Simulation summary

gas-phase reaction Al(CH3CH(CH2)CH3)2(EtCp) → Al(CH3CH(CH2)CH3)(EtCp) + CH3CH(CH2)CH3; PBE0-D3(BJ) (remark: not checked against measurements); enthalpy change for the reaction at 298 K 295.6 kJ mol⁻¹; ΔS_rxn (298 K, 1 bar) 205 J/(mol K)
gas-phase oxidative addition Pt(acac)2 + Si2H6 → Pt(SiH3)2(acac)2, acac: acetylacetonate; r²SCAN-D4//ωB97X-D3(BJ) (remark: the same calculation in ωB97M-V missed its lab check on transition metals' reaction enthalpies); molar reaction enthalpy ΔrH at T = 298 K -102.7 kJ mol⁻¹